Computed values

GaEt3 adsorbed on hydroxylated bixbyite Y2O3(111), with 3.1 bridging OH per nm², molecular adsorbate, areal density 0.52 nm⁻² by r²SCAN+rVV10 -> min. d(C–Y), adsorbate C to surface Y 2.99 Å, min. d(H–Y), adsorbate H to surface Y 2.40 Å, min. d(Ga–O), adsorbate Ga to surface O 1.95 Å, largest change in Ga-C bond length on adsorption 0.104 Å